Simulation summary

At the LDA level, Sc- and Mo-codoped o-Hf0.5Zr0.5O2 (Pca2₁), Sc at 12.5% and Mo at 6.25% of the cation sublattice (zero stress, one Hf13Zr13Sc4Mo2O64 SQS supercell, coherent switching, oxygen moving across the cation planes, Pbcm pathway) (remark: not checked against measurements) shows a switching barrier of 152.6 meV per formula unit, an energy of the reversed state relative to the start, with the dopants left in place of -0.3 meV per formula unit and a spontaneous polarization (half the charge switched along c) of 70.3 μC/cm². According to PBEsol, wz-AlN with Hf and compensating vacancies on 6.25% and 2.08% of the cation lattice sites, respectively (biaxially strained (-3%) (0001) film, single Al44Hf3N48 SQS, coherent polarization reversal through the layered hexagonal phase) (remark: not checked against measurements) has a switching barrier of 541.6 meV per formula unit, an energy of the reversed state relative to the start, with the dopants left in place of 3.4 meV per formula unit and a spontaneous polarization (half the charge switched along c) of 142.3 μC/cm². At the r2SCAN+rVV10 level, wurtzite GaN containing 33.3 at.% gadolinium relative to total cations ((0001)-oriented film at +2% biaxial strain, single Ga32Gd16N48 special quasirandom structure, lowest unconstrained polarization-switching path found for 48 formula units) (remark: not checked against measurements) shows a switching barrier of 49.7 meV per formula unit. At the r2SCAN+rVV10 level, Pca2₁ ZrO2 with 6.25% Sr on cation sites, compensated by vacancies on 3.12% of O sites (biaxially strained (-2%) (001) film, single Zr30Sr2O62 SQS, coherent polarization reversal, O-crossing path through Pbcm (cation planes traversed)) (remark: not checked against measurements) shows a switching barrier of 106.7 meV per formula unit, an energy of the reversed state relative to the start, with the dopants left in place of 0.0 meV per formula unit and a spontaneous polarization (half the charge switched along c) of 60.3 μC/cm². At the HSE06 on r2SCAN+rVV10 geometries level, wurtzite AlN containing 8.33 at.% yttrium relative to total cations (biaxially strained (+1%) (0001) film, single Al44Y4N48 SQS, coherent polarization reversal through the layered hexagonal phase) (remark: not checked against measurements) shows a switching barrier of 331.4 meV per formula unit. According to HSE06 on r2SCAN+rVV10 geometries, wurtzite AlN with Zn on 4.17% of the cation sites and O on 4.17% of the anion sites (stress-free, one quasi-random Al46Zn2N46O2 cell, lowest unconstrained path found for polarization reversal in 48 formula units) (remark: not checked against measurements) has a switching barrier of 86.8 meV per formula unit. At the PBEsol level, polar orthorhombic (Pca21) ZrO2 with Zn on 3.12% of the cation sites and compensating vacancies on 1.56% of the O sites ((111) film at 0% biaxial strain, one quasi-random Zr31ZnO63 cell, uniform polarization reversal with oxygen crossing the cation planes, through Pbcm) (remark: not checked against measurements) shows a switching barrier of 129.5 meV per formula unit, an energy of the reversed state relative to the start, with the dopants left in place of 0.0 meV per formula unit and a spontaneous polarization (half the charge switched along c) of 65.9 μC/cm². According to HSE06 on r2SCAN+rVV10 geometries, Pca2₁ ZrO2:N (3.12% anion-site substitution, 1.56% of O sites vacant for charge compensation) ((001) film at -2% biaxial strain, Zr32O61N2 cell, lowest unconstrained path found for polarization reversal in 32 formula units) (remark: not checked against measurements) has a switching barrier of 28.8 meV per formula unit. At the HSE06 on r2SCAN+rVV10 geometries level, wurtzite-type Al0.75Sc0.25N with magnesium substituted on 8.33% and silicon on 8.33% of the cation sites (zero pressure, single Al28Sc12Si4Mg4N48 SQS realization, uniform (no nucleation or domain walls) switching through the layered hexagonal structure) (remark: not checked against measurements) shows a switching barrier of 127.1 meV per formula unit. At the r2SCAN+rVV10 level, polar orthorhombic (Pca21) HfO2 with Gd on 12.5% of the cation sites and compensating vacancies on 3.12% of the O sites ((111) film at 0% biaxial strain, one quasi-random Hf28Gd4O62 cell, uniform polarization reversal with the polar and spacer layers swapping roles) (remark: not checked against measurements) shows a switching barrier of 51.4 meV per formula unit, an energy of the reversed state relative to the start, with the dopants left in place of 45.2 meV per formula unit, a spontaneous polarization (half the charge switched along c) of 43.0 μC/cm² and a spontaneous polarization (normal to the film) of 25.0 μC/cm². At the r2SCAN level, polar orthorhombic (Pca21) ZrO2 with Sc on 6.25% of the cation sites and Cl on 3.12% of the anion sites (stress-free, one quasi-random Zr30Sc2O62Cl2 cell, lowest unconstrained path found for polarization reversal in 32 formula units) (remark: not checked against measurements) shows a switching barrier of 43.2 meV per formula unit. According to LDA, wz-AlN with Si and compensating vacancies on 6.25% and 2.08% of the cation lattice sites, respectively (biaxially strained (0%) (0001) film, single Al44Si3N48 SQS, coherent polarization reversal through the layered hexagonal phase) (remark: not checked against measurements) has a switching barrier of 376.9 meV per formula unit, an energy of the reversed state relative to the start, with the dopants left in place of -0.2 meV per formula unit and a spontaneous polarization (half the charge switched along c) of 137.7 μC/cm².